## amorphous SiO$_2$ with 4.1×10¹⁴ OH/cm², MoO2Cl2 adsorbed on a full inhibitor layer of butanoic acid (bound by nPrCOOH + OH* → C4H7O2* + H2O; 3.4 per nm²), 1.45 nm² of surface per supercell
rev-vdW-DF2//r2SCAN+rVV10 results
remark: not checked against measurements; one patch of a glass that a learned potential made; the slab has a lower form
molecular adsorption energy (negative if bound): -0.63 eV

## β-Si3N4(0001) with 6.0 OH and 6.0 NH per nm², 3-hexyne adsorbed, 1.50 nm² cell
optB88-vdW//r2SCAN+rVV10 results
remark: not checked against measurements; the slab has a lower form
molecular adsorption energy (negative if bound): -0.75 eV

## clean W(110), (cyclopentadienyl)tris(dimethylamido)hafnium adsorbed on a full inhibitor layer of CF3COOH (bound by CF3COOH → C2OF3* + O* + ½ H2; 3.4 per nm²), 1.48 nm² of surface per supercell
rev-vdW-DF2//r2SCAN+rVV10 results
remark: not checked against measurements; the adsorbed precursor is ionized, so this holds only at about one per cell
molecular adsorption energy (negative if bound): -1.15 eV

## bare Ru(0001), trichloro(cyclopentadienyl)hafnium adsorbed on a full inhibitor layer of bis(dimethylamino)dimethylsilane (bound by SiMe2(NMe2)2 → SiC6H17N2* + ½ H2; 1.9 per nm²), 1.57 nm² cell
optB88-vdW//r2SCAN+rVV10 results
remark: not checked against measurements
molecular adsorption energy (negative if bound): -0.74 eV